First-principles data

r2SCAN+rVV10 gives a single Mn adatom on monolayer WS2 (remark: functionals disagree on its spin) a distance to the nearest S atom (at its lowest site) of 2.49 Å, a height above the clean surface's outermost atom (at its lowest site) of 1.73 Å, a Bader charge (at its lowest site) of 0.66 e and a magnitude of its Hirshfeld spin moment (at its lowest site) of 5.09 μB.
r2SCAN+rVV10 predicts that a single Si adatom on monolayer 1T-ZrS2 (remark: may depend on the cell and k-mesh) has a distance to the nearest S atom (at the easiest hop's saddle) of 2.23 Å, a height above the clean surface's outermost atom (at the easiest hop's saddle) of 1.33 Å, a Bader charge (at the easiest hop's saddle) of 1.31 e and a magnitude of its Hirshfeld spin moment (at the easiest hop's saddle) of 0.00 μB.